First-principles data

crystal  case  functional  remark  result
a-SiO2 with a surface OH coverage of 4.1 per nm²  reaction O-H* + HfCpCl3 → O-Hf(C5H5)Cl2* + HCl (HfCpCl3 = trichloro(cyclopentadienyl)hafnium) at a full inhibitor layer of acetic acid (bound by AcOH + OH* → C2H3O2* + H2O; 3.4 per nm²), 1.45 nm² cell, gas at 10 Pa  transition-state theory on HSE06-D3(BJ)//r2SCAN+rVV10  not checked against measurements; an unconfirmed saddle; one patch of a glass that a learned potential made; the separated products may be too high; the slab has a lower form; with estimated vibrations  log10 of the net rate per site in s⁻¹, ignoring competing reactions (150 °C) -11.1; log10 of the net rate per site in s⁻¹, ignoring competing reactions (250 °C) -9.4; log10 of the net rate per site in s⁻¹, ignoring competing reactions (350 °C) -8.3
Ru(0001)-p(2×2)-O (θ = 1/4, hcp sites)  F atom (bonded to Si, and to Ru of the surface) of intact adsorbed SiMe3F, coverage 0.99 per nm²  PBEsol ΔSCF on r2SCAN+rVV10 geometries  its lab check passed, but had no case like this  core-level F 1s binding energy (from the Fermi level, calibrated to one measured line) 686.01 eV